Calculated properties

Ga2Sr2BaGe2 (Immm) / DFT (r2SCAN) / volume: 29 Å³/atom
Sr2TiWO6 (P-1) / r2SCAN+U / mean electron effective mass: 0.64 m_e
Cd2K3Cl7 (I4/mmm) / r2SCAN+rVV10 / field gradient Vzz (Cd): -2.95 ×10²¹ V/m² / field gradient's asymmetry (Cd): 0.00
hexagonal NiCoP / DFT (r2SCAN) / absorption of a small sphere in water (400 to 700 nm): 13 μm²/μm³ / absorption of a small sphere in water (700 to 1350 nm): 4.2 μm²/μm³
CrFe3As4 (Pm) / DFT (r2SCAN) / plasma frequency: 2.00 eV / rms Fermi velocity: 2.12 ×10⁵ m/s / resistivity times mean free path: 28.4 ×10⁻¹⁶ Ω m² / lowest plasma frequency: 1.60 eV / highest plasma frequency: 2.43 eV / resistivity times mean free path along best axis: 19.6 ×10⁻¹⁶ Ω m²
PtPd2Ba4 (I-42d) / DFT (r2SCAN) / absorption of a small sphere in water (400 to 700 nm): 18 μm²/μm³ / absorption of a small sphere in water (700 to 1350 nm): 8.3 μm²/μm³
AlAu12Ag3 (P4/mmm) / DFT (r2SCAN) / reflectance (450 nm): 46 % / reflectance (550 nm): 72 % / reflectance (633 nm): 89 % / reflectance (650 nm): 89 %
AgSr2LiO4 (P4/mmm) / r2SCAN shifted to the HSE06 gap / computed onset above band gap: 0.89 eV / onset of direct absorption at 10 per μm: 3.41 eV / direct absorption at 589 nm: 0.00 per μm / efficiency of an ideal solar cell 0.5 μm thick by direct absorption: 3.9 %